Calculated properties

| compound | symmetry | method | remark | result | observed |
|---|---|---|---|---|---|
| YPtAl | Pnma | r2SCAN | - | share of sunlight that a flat surface absorbs 42 %; plasmonic quality −ε1/ε2 at 633 nm 0.18; reflectance at 633 nm 54 %; transmittance of daylight through a film 10 nm thick 31 % | - |
| CsRb(N3)2 | P4/m | r2SCAN | - | formation energy -0.2 eV/atom | - |
| Nb2O3BrCl3 | Pna21 | an optimally tuned hybrid (PBE-based) | - | tuned share of exact exchange at short range 45.4 %; spread of the Wannier function that it's tuned on 1.70 Å² | - |
| CsW3O9 | P6/mmm | r2SCAN | - | density 7.58 g/cm³; energy above competing phases -13 meV/atom; cohesive energy 6.25 eV/atom; states at Fermi level 0.11 per eV per atom | - |
| BaN | C2/m | HSE06 | - | volume 31 Å³/atom | - |
| Ca2Hg | Pnma | r2SCAN | - | spin polarisation of the current, negative for the minority spin 0.0 %; lowest plasma frequency of any direction 2.18 eV; highest plasma frequency of any direction 3.90 eV; resistivity times mean free path 22.7 10⁻¹⁶ Ω m²; resistivity times mean free path, along the best axis 14.2 10⁻¹⁶ Ω m²; resistivity times mean free path, along the worst axis 33.8 10⁻¹⁶ Ω m² | - |
| LaCo2Al9 | P6/mmm | r2SCAN | - | magnetic moment 0.0 μB/atom | - |
| K5(CN2)2(N3) | I4/mmm | r2SCAN+rVV10 | - | density 2.15 g/cm³; energy above competing phases 8 meV/atom; cohesive energy 4.34 eV/atom | - |
| ZrIn | P4/mmm | r2SCAN | - | resistivity at 300 K 15 μΩ cm | - |
| Pb3ZrO6 | R3 | r2SCAN | - | electronic permittivity 5.95; lowest optical vibration at Γ 53 cm⁻¹; highest vibration at Γ, with the longitudinal shift 712 cm⁻¹; mean frequency of the polar vibrations 74 cm⁻¹ | - |
| CsYCdSe3 | Cmcm | r2SCAN with independent particles and HSE06's gap, where absorption reaches 1 per μm | - | photon energy at which absorption reaches 1 per μm 3.20 eV | - |
| niobium digermanide (NbGe2) | P6222 | r2SCAN | - | formation energy -0.3 eV/atom | formation enthalpy -87.1 kJ/mol (hexagonal, 298 K, derived from disproportionation temperature and thermodynamic data) |
| Nb2CSb2 | R-3m | vdW-DF-cx | - | formation energy -0.4 eV/atom | - |
| Th2SnPo | R3m | r2SCAN | - | density 9.64 g/cm³; energy above competing phases 43 meV/atom; cohesive energy 5.10 eV/atom; states at Fermi level 0.34 per eV per atom | - |
| ZnBr2 | I-42d | HISS | - | calculated band gap by HISS 5.19 eV; calculated excess of the least direct gap over the band gap by HISS 0.00 eV | - |
| RbPb2F5 | Immm | HSE06 | without LO-TO splitting | highest zone-center phonon 381 cm-1 | - |
| KAs4O6(N3) | P6/mmm | r2SCAN+rVV10 | without LO-TO splitting | highest zone-center phonon 2114 cm-1 | - |
| Th3In5 | Cmcm | r2SCAN, from the Fermi surface | - | mean plasma frequency 2.50 eV | - |
| NaLiZnTe2 | I-4m2 | r2SCAN+rVV10 | - | volume 26 Å³/atom | - |
| α-lithium nitridovanadate | - | evGW0 from r2SCAN | - | least direct gap by evGW0 4.29 eV | - |
| BaHfV2O8 | C2/m | r2SCAN | - | density 4.62 g/cm³; energy above competing phases -11 meV/atom; cohesive energy 6.47 eV/atom | - |
| TiVH3 | Pmm2 | r2SCAN | - | formation energy -0.4 eV/atom | - |
| Li2LaMg | Cmcm | r2SCAN | - | density 2.78 g/cm³; energy above competing phases 90 meV/atom; cohesive energy 2.17 eV/atom; states at Fermi level 0.50 per eV per atom | - |
| LiCuO2 | C2/m | r2SCAN, of the electrons alone | - | refractive index 2.550; birefringence 1.362 | - |